Computed values

WGeSi [F222, No. 22] by TM => density of states within about 0.2 eV of the Fermi energy 0.397 states/eV per atom
GaCu$_{6}$Ge [P$\bar{6}$m2, No. 187], at the lattice parameters of Cu$_{6}$SnGe by r2SCAN+SOC => density of states within about 0.2 eV of the Fermi energy 0.319 states/eV per atom
PbZn$_{5}$ [R32, No. 155], at the lattice parameters of Ni$_{5}$Pb by GGA-PBEsol => density of states within about 0.2 eV of the Fermi energy 0.293 states/eV per atom
ZnAu$_{2}$Cu [P4/mmm, No. 123] by AM05 => density of states within about 0.2 eV of the Fermi energy 0.304 states/eV per atom
Ga$_{2}$AuTi [P4/mmm, No. 123], at the lattice parameters of TiAuAl$_{2}$ by GGA-PBEsol => density of states within about 0.2 eV of the Fermi energy 0.465 states/eV per atom, average band velocity magnitude at E$_{F}$ 5.028 10⁵ m/s
HfCo$_{2}$Si$_{2}$ [I4/mmm, No. 139] by r2SCAN+SOC => density of states within about 0.2 eV of the Fermi energy 0.429 states/eV per atom
RhLa$_{2}$ [Fm$\bar{3}$m, No. 225] by DFT-LDA => density of states within about 0.2 eV of the Fermi energy 0.986 states/eV per atom, average band velocity magnitude at E$_{F}$ 4.403 10⁵ m/s, elastic modulus C$_{11}$ 115.6 GPa, elastic modulus C$_{12}$ 43.05 GPa, elastic modulus C$_{44}$ -6.96 GPa
Ga$_{2}$V$_{2}$Y [I4/mmm, No. 139], at 20 GPa by DFT-LDA => density of states within about 0.2 eV of the Fermi energy 0.895 states/eV per atom
Bi$_{3}$Sb$_{2}$Te [P$\bar{3}$m1, No. 164] by BEEF-vdW => density of states within about 0.2 eV of the Fermi energy 0.679 states/eV per atom
Cu$_{2}$Al$_{3}$ [I4/mmm, No. 139], at 4 GPa by MS-PBEl => density of states within about 0.2 eV of the Fermi energy 0.332 states/eV per atom
ordered SnCdS$_{0.5}$Se$_{1.5}$ [R3m, No. 160], at the lattice parameters of Sn$_{2}$Ge$_{2}$SSe$_{3}$ by DFT-LDA => density of states within about 0.2 eV of the Fermi energy 0.057 states/eV per atom
Cd2MgSe2Te [Immm], on the lattice of Pb2MgSe2Te by GGA-PBEsol => density of states within about 0.2 eV of the Fermi energy 0.165 states/eV per atom
Al$_{4}$Mg [I4/m, No. 87] by rMS-RPBEl => density of states within about 0.2 eV of the Fermi energy 0.413 states/eV per atom
RuGe$_{2}$Al$_{6}$ [P$\bar{6}$2m, No. 189] by GGA-PBEsol => density of states within about 0.2 eV of the Fermi energy 0.276 states/eV per atom
Fe$_{2}$BaC$_{2}$ [I4/mmm, No. 139], biaxially strained by +3% in the (001) plane, cell otherwise fixed by DFT-LDA => density of states within about 0.2 eV of the Fermi energy 0.515 states/eV per atom, avg. in-plane stress (+ = tension) 11.60 GPa
Al$_{3}$CuCa$_{3}$Ge$_{2}$ [P$\bar{6}$2m, No. 189] by AM05 => density of states within about 0.2 eV of the Fermi energy 0.235 states/eV per atom